Calculated properties

LDA predicts that monoclinic Ba2SrCaS4 [P2/m] (remark: doubtful: it includes the strain energy of another functional's geometry) has a formation energy of -2.23 eV atom⁻¹.

HSE06 predicts that the (100) monoclinic Zr3Ta2C5 surface [C2/m] (d_slab = 4.7 Å) (remark: doubtful: it includes the strain energy of another functional's geometry) has a surface energy σ of 4.57 J/m².

PBEsol predicts that monoclinic La8AuZn2 [C2/m] has a lowest zone-centre optic mode frequency (negative when imaginary) of 21.20 cm^-1.

r²SCAN+D3(BJ)-ATM gives neutral P on the N site (site 1 of 3) in monoclinic In6N3PAs2 [Cm] (36 atoms per supercell, pure elements as reference) a ΔEf of -0.78 eV.